First-principles data

We ran r²SCAN on intergranular diffusion of Cu in fcc Au along the (321)[-111] symmetric tilt CSL boundary (Σ7) (remark: this method missed its lab check) and found that its Cu–V pair migration energy along [-111] (Au sites) is 0.44 eV and its Cu–V pair migration energy along [1-45] (Au sites) is 0.50 eV.